Calculated properties

Within DFT (r2SCAN), the (111) surface of FeO [C2/m] is found to have a γ_surf of 0.36 J m-2.

ReSc6O12 [R-3] was studied in r²SCAN+rVV10 (remark: the magnetic order is undecided), where its total magnetic moment per atom equals 0.05 Bohr magnetons per atom.

Within hybrid DFT (HSE06), In3CuSb2Te2 [Cm] is found to have a computed smallest valence-to-conduction band separation at the same k-point of 0.51 eV.

The (010) surface of CaScNi [Cmcm] (sites: 1) was studied in RPA, on RPBE's structures, where its ΔE_ads of CH3 at the RPA level equals 0.19 eV.